DFT results

With PBE, we obtain for the indium scandium aluminum nitride In2ScAlN4 (No. 156) (at the lattice parameters of In2GaAlN4) an average distance from each atom to its closest neighbor of 2.022 angstrom and a Sc-site bond length averaged over the 4 nearest neighbours of 2.059 angstrom.
Calculations on GeSi2O6 (No. 21) with PBE yield a theoretical band gap E_g of 4.3 eV.
Calculations on the scandium indium aluminum oxide ScIn2AlO6 (No. 146) with MACE-MPA-0 (machine-learned potential) yield a formation enthalpy of -2.5 eV atom⁻¹.
Calculations on As4S4TeSe (No. 44) with r2SCAN+D3(BJ) yield a lattice parameter along the a axis of 6.295 angstrom, a b-axis lattice constant of 6.362 angstrom, a lattice parameter c of 14.11 angstrom, a mass per unit volume of 3.729 g cm⁻³, an average distance from each atom to its closest neighbor of 2.331 angstrom and a shortest As–X distance (X in the first shell) of 2.260 angstrom.
Calculations on Mn5Co4Pd (P4/m) with MACE-MPA-0 (machine-learned potential) (remark: without LO-TO splitting) yield a highest-frequency Γ mode without LO–TO splitting of 270 cm-1.
Calculations on the calcium copper iron oxide Ca2CuFeO4 (No. 123) (+1.2% biaxial strain parallel to (001)) with SevenNet-l3i5 (machine-learned potential) yield a total energy per atom referenced to zero strain of 4.140 meV/atom and a mean in-plane stress σ_∥ (positive = tensile) of 4.385 GPa.
With PW91+SOC, we obtain for tungsten mononitride (WN) (No. 187) (at the lattice parameters of NbN) a density of states N(E) averaged over approximately E_F ± 0.2 eV of 0.569 states/eV per atom and a mean Fermi velocity ⟨v_F⟩ of 6.078 10⁵ m/s.
With PBE, we obtain for a 2D form of ZrSeTe a VBM depth below vacuum of 5.8 eV.